DFT results

a-MoO3 with 4.1 OH/nm² (Mo native oxide model), reaction C4H12NSi* + H2O → C4H13NOSi + H* at a full inhibitor layer of bis(dimethylamino)dimethylsilane (bound by SiMe2(NMe2)2 + H* → SiC4H12N* + C2H7N; 2.0 per nm²), in-plane cell area 1.46 nm², pressure of the gas 10 Pa by transition-state theory on HSE06-D3(BJ)//r2SCAN+rVV10 (remark: r2SCAN+rVV10 missed its lab check on layers' densities and losses; from a constrained structure, not a true saddle; one patch of a glass that a learned potential made; with estimated vibrations) => Ea(from adsorbed state, 250 °C) in the Arrhenius rate law 0.80 eV, lg(k/s⁻¹) for the reaction starting from the adsorbed state, 250 °C 7.6, log10 of the reactive uptake coefficient at 250 °C -7.4
AlN(0001), with NH2 on three in four of the top Al atoms and NH3 on the rest, carrying the product of Mo(cht)(CO)3 → Mo(cht)(CO)2* + CO, reaction Mo(cht)(CO)2* + H2 → Mo(cht)(CO)2(H2) (which leaves the surface), lateral cell area: 1.00 nm² by ωB97M-V//r2SCAN+rVV10 (remark: not checked against measurements; a higher saddle may lie on the way; an unconfirmed saddle; the polar slab has an unscreened field) => energy barrier with respect to the adsorbed state 0.69 eV, transition-state level, with the zero of energy at the separated reactants 0.59 eV